Task: estimate the GFN1-xTB (tight binding) result for Ti8CN3 [C222].
Answer: ΔE_mix vs. I41/amd Ti2N and I41/amd Ti2C -9.039 meV/atom